Crystal & System & Method & Remark & Lower limit of log10 of the uptake-rate ratio Ru(0001)/SiO2 at 150 °C & Upper limit of log10(R_Ru(0001)/R_SiO2) for uptake at 150 °C \\
\hline
clean Ru(0001) surface versus an a-SiO2 surface with 4.1 OH groups per nm² & initial uptake of bis(acetylacetonato)dicarbonylruthenium after the inhibitor aniline (100 Pa; a full layer wherever it stays), 10 Pa precursor partial pressure & transition-state theory on r2SCAN+rVV10 (no better than guessing on published processes) & this method missed its lab check on sticking probabilities; first steps on ideal surfaces, not a film's selectivity; one patch of a glass that a learned potential made; the limits are for a further step that takes 1 s or no time; the slab has a lower form; this approach missed its lab check on selectivity; uptake on Ru(0001) may be too high; uptake on SiO2 is rough & 5.9 & 11.0 \\